First-principles data

According to DFT (PBE), lithium titanium molybdenum oxide (Li2TiMoO6) in R3, No. 146 (+1.5% biaxial strain in the (11-20) plane) has a directionally averaged hole effective mass (harmonic mean) of 2.218 m_0, a strain energy of 2.661 meV per atom and a mean in-plane normal stress in the tension-positive convention of 2.803 GPa.
According to DFT-LDA, an ultrathin sheet of GeSe has a directionally averaged hole effective mass (harmonic mean) of 0.123 m_0.
At the DFT (PBE) level, Zn2SnGeO6 in R3, No. 146 (remark: doubtful) shows a directionally averaged hole effective mass (harmonic mean) of 2.784 m_0.
According to DFT (PBEsol), indium aluminum nitride (InAl2N3) in Cmc2_1, No. 36 has a directionally averaged hole effective mass (harmonic mean) of 0.563 m_0.
According to rev-vdW-DF2, Ge2SbS2I3 in Cmcm, No. 63 (at 0.5 GPa) (remark: doubtful) has a directionally averaged hole effective mass (harmonic mean) of 1.474 m_0.
According to DFT-LDA, indium aluminum arsenide (InAl5As6) in P3m1, No. 156 has a directionally averaged hole effective mass (harmonic mean) of 0.225 m_0.
At the PBE+D3 level, Al2AsPO8 in P222 (remark: doubtful) shows a directionally averaged hole effective mass (harmonic mean) of 4.596 m_0.
At the LAK level, Cs3BrI2 in P4/mmm, No. 123 (+1.5% biaxial strain in the (001) plane, other dimensions held) shows a directionally averaged hole effective mass (harmonic mean) of 1.166 m_0.